Simulation summary

| crystal | space group | case | method | remark | result |
|---|---|---|---|---|---|
| cassiterite (SnO₂) | - | substitutional Ga on the Sn site (GaSn), net charge +1 per defect, number density 1 x 10^20/cm^3, scattering by free charge carriers excluded | r2SCAN + T-matrix and Boltzmann transport | this method missed its lab check on dopants that give free carriers | average mass-only phonon-defect scattering rate at 1.5 THz 0.13 ns⁻¹; average mass-only phonon-defect scattering rate at 2 THz 0.46 ns⁻¹; average mass-only phonon-defect scattering rate at 3 THz 3.2 ns⁻¹; average mass-only phonon-defect scattering rate at 4 THz 17 ns⁻¹; average mass-only phonon-defect scattering rate at 6 THz 30 ns⁻¹; average mass-only phonon-defect scattering rate at 8 THz 24 ns⁻¹ |
| beta-Ga₂O₃ | - | substitutional Br on the O site (BrO), threefold-coordinated O site with two octahedral Ga neighbors, +1 charge state, free-carrier scattering neglected, defect concentration 1 × 10²⁰ cm⁻³ | PBEsol (partly with r2SCAN force constants) + T-matrix and Boltzmann transport | the same calculation in r2SCAN missed its lab check on dopants that give free carriers | average mass-only phonon-defect scattering rate at 1.5 THz 0.47 ns⁻¹; average mass-only phonon-defect scattering rate at 2 THz 2.2 ns⁻¹; average mass-only phonon-defect scattering rate at 3 THz 33 ns⁻¹; average mass-only phonon-defect scattering rate at 4 THz 26 ns⁻¹; average mass-only phonon-defect scattering rate at 6 THz 26 ns⁻¹ |
| monoclinic HfO₂ | - | substitutional Cr on the Hf site (CrHf), charge state -1, 3 unpaired electrons, free-carrier scattering neglected, defect concentration 1 × 10²⁰ cm⁻³ | r2SCAN + T-matrix and Boltzmann transport | this method missed its lab check on dopants that give free carriers; leaves out scattering by the defect's spin or reorientation; the host's anharmonic force constants fit less well than usual | average mass-only phonon-defect scattering rate at 1.5 THz 0.53 ns⁻¹; average mass-only phonon-defect scattering rate at 2 THz 1.7 ns⁻¹; average mass-only phonon-defect scattering rate at 3 THz 10 ns⁻¹; average mass-only phonon-defect scattering rate at 4 THz 34 ns⁻¹; average mass-only phonon-defect scattering rate at 6 THz 48 ns⁻¹; average mass-only phonon-defect scattering rate at 8 THz 29 ns⁻¹ |
| cubic BAs | F4̄3m | substitutional Ti on the B site (TiB), charge state -1, 2 unpaired electrons, off-site Ti resembling a vacancy-interstitial pair, free-carrier scattering neglected, defect concentration 1 × 10²⁰ cm⁻³ | HSE06 (partly with r2SCAN force constants) + T-matrix and Boltzmann transport | the same calculation in r2SCAN missed its lab check on dopants that give free carriers; leaves out scattering by the defect's spin or reorientation; from a small supercell, whose images affect the defect strongly | average mass-only phonon-defect scattering rate at 1.5 THz 0.056 ns⁻¹; average mass-only phonon-defect scattering rate at 2 THz 0.20 ns⁻¹; average mass-only phonon-defect scattering rate at 3 THz 1.4 ns⁻¹; average mass-only phonon-defect scattering rate at 4 THz 9.2 ns⁻¹; average mass-only phonon-defect scattering rate at 6 THz 13 ns⁻¹; average mass-only phonon-defect scattering rate at 8 THz 4.7 ns⁻¹ |
| α-Al2O3 | R-3c | S on O's site, charge +4, S relaxed off the site, like an interstitial beside a vacancy, no free-carrier scattering, 1e20 defects/cm³ | HSE06 (partly with r2SCAN force constants) + T-matrix and Boltzmann transport | the same calculation in r2SCAN missed its lab check on dopants that give free carriers | average mass-only phonon-defect scattering rate at 2 THz 0.026 ns⁻¹; average mass-only phonon-defect scattering rate at 3 THz 0.14 ns⁻¹; average mass-only phonon-defect scattering rate at 4 THz 0.50 ns⁻¹; average mass-only phonon-defect scattering rate at 6 THz 3.9 ns⁻¹; average mass-only phonon-defect scattering rate at 8 THz 14 ns⁻¹; average mass-only phonon-defect scattering rate at 12 THz 27 ns⁻¹ |
| cubic BN | F4̄3m | substitutional Fe on the B site (FeB), charge state -2, 3 unpaired electrons, free-carrier scattering neglected, defect concentration 1 × 10²⁰ cm⁻³ | PBEsol (partly with r2SCAN force constants) + T-matrix and Boltzmann transport | the same calculation in r2SCAN missed its lab check on dopants that give free carriers; leaves out scattering by the defect's spin or reorientation; from a small supercell, whose images affect the defect strongly | average mass-only phonon-defect scattering rate at 3 THz 0.36 ns⁻¹; average mass-only phonon-defect scattering rate at 4 THz 1.4 ns⁻¹; average mass-only phonon-defect scattering rate at 6 THz 13 ns⁻¹; average mass-only phonon-defect scattering rate at 8 THz 130 ns⁻¹; average mass-only phonon-defect scattering rate at 12 THz 140 ns⁻¹; average mass-only phonon-defect scattering rate at 16 THz 71 ns⁻¹ |
| ZnTe | - | substitutional C on the Te site (CTe), net charge -2 per defect, number density 1 x 10^20/cm^3, scattering by free charge carriers excluded | HSE06 (partly with r2SCAN force constants) + T-matrix and Boltzmann transport | the same calculation in r2SCAN missed its lab check on dopants that give free carriers | average mass-only phonon-defect scattering rate at 0.5 THz 0.070 ns⁻¹; average mass-only phonon-defect scattering rate at 1 THz 1.2 ns⁻¹; average mass-only phonon-defect scattering rate at 1.5 THz 8.5 ns⁻¹; average mass-only phonon-defect scattering rate at 2 THz 33 ns⁻¹ |
| ZnSe | - | substitutional Si on the Zn site (SiZn), net charge +2 per defect, number density 1 x 10^20/cm^3, scattering by free charge carriers excluded | r2SCAN + T-matrix and Boltzmann transport | this method missed its lab check on dopants that give free carriers | average mass-only phonon-defect scattering rate at 0.5 THz 0.0057 ns⁻¹; average mass-only phonon-defect scattering rate at 1 THz 0.12 ns⁻¹; average mass-only phonon-defect scattering rate at 1.5 THz 0.90 ns⁻¹; average mass-only phonon-defect scattering rate at 2 THz 6.0 ns⁻¹; average mass-only phonon-defect scattering rate at 3 THz 40 ns⁻¹ |
| rhombohedral ZnInGaO₄ | R3m | substitutional Si on the Zn site (SiZn), ordered model, q = +2, n_def = 1×10²⁰ cm⁻³, without phonon-carrier scattering | PBEsol (partly with r2SCAN force constants) + T-matrix and Boltzmann transport | the same calculation in r2SCAN missed its lab check on dopants that give free carriers; the real, disordered material conducts heat much less well | average mass-only phonon-defect scattering rate at 1.5 THz 0.18 ns⁻¹ |
| InAs | - | substitutional Nb on the In site (NbIn), q = +1, 1 unpaired spin, defect density 1e20 cm⁻³, without phonon-carrier scattering | HSE06 (partly with r2SCAN force constants) + T-matrix and Boltzmann transport | the same calculation in r2SCAN missed its lab check on dopants that give free carriers; leaves out scattering by the defect's spin or reorientation; from a small supercell, whose images affect the defect strongly | average mass-only phonon-defect scattering rate at 0.5 THz 0.0021 ns⁻¹; average mass-only phonon-defect scattering rate at 1 THz 0.052 ns⁻¹; average mass-only phonon-defect scattering rate at 1.5 THz 0.82 ns⁻¹; average mass-only phonon-defect scattering rate at 2 THz 2.8 ns⁻¹ |
| zinc-blende GaSb | F-43m | Cu on Ga's site, charge -2, no free-carrier scattering, 1e20 defects/cm³ | r2SCAN + T-matrix and Boltzmann transport | this method missed its lab check on dopants that give free carriers | average mass-only phonon-defect scattering rate at 0.5 THz 0.00015 ns⁻¹; average mass-only phonon-defect scattering rate at 1 THz 0.0035 ns⁻¹; average mass-only phonon-defect scattering rate at 1.5 THz 0.058 ns⁻¹; average mass-only phonon-defect scattering rate at 2 THz 0.19 ns⁻¹; average mass-only phonon-defect scattering rate at 3 THz 0.021 ns⁻¹ |
| InN | - | substitutional Ti on the In site (TiIn), net charge +1 per defect, number density 1 x 10^20/cm^3, scattering by free charge carriers excluded | r2SCAN + T-matrix and Boltzmann transport | this method missed its lab check on dopants that give free carriers | average mass-only phonon-defect scattering rate at 0.5 THz 0.0067 ns⁻¹; average mass-only phonon-defect scattering rate at 1 THz 0.10 ns⁻¹; average mass-only phonon-defect scattering rate at 1.5 THz 0.50 ns⁻¹; average mass-only phonon-defect scattering rate at 2 THz 1.6 ns⁻¹; average mass-only phonon-defect scattering rate at 3 THz 15 ns⁻¹; average mass-only phonon-defect scattering rate at 4 THz 38 ns⁻¹ |